CsCuSe (Cmcm) | HSE06 hybrid DFT | calculated band gap 2.61 eV
InSi2SCl (#156) | HSE06 hybrid DFT | calculated band gap 2.22 eV
SnI2 (#59) | rev-vdW-DF2 | calculated band gap 1.26 eV [experimental value: SnI2 (C2/m): band gap = 2.4 eV]
LaIn2I5 (Imm2) | r²SCAN+rVV10 | calculated band gap 0.96 eV
CdSrNa2Sb2 (#26) | r²SCAN+rVV10 | calculated band gap 0.65 eV
PdBr2F (#5) | r²SCAN+rVV10 | calculated band gap 0.52 eV
Pb2IBr2Cl (Pmc21) | HSE06 hybrid DFT | calculated band gap 3.64 eV
ZnNaP (#194) | HSE06 hybrid DFT | calculated band gap 1.93 eV
Cs2GeBr2F4 (#139) | HSE06 hybrid DFT | calculated band gap 5.01 eV
Ba2Mg(BO3)2 (R-3m) | HSE06 hybrid DFT | calculated band gap 6.61 eV
ScOI (#12) | evGW0 | calculated band gap 4.64 eV
TiPdS2 (#156) | HSE06 hybrid DFT | calculated band gap 0.42 eV
IrTlBr6 (#166) | HSE06 hybrid DFT | calculated band gap 1.32 eV
SiBrCl (#11) | HSE06 hybrid DFT | calculated band gap 2.66 eV
TaNa3S4 (#114) | HSE06 hybrid DFT | calculated band gap 3.15 eV
CsB(OH)4·2H2O (#9) | r2SCAN meta-GGA | calculated band gap 5.80 eV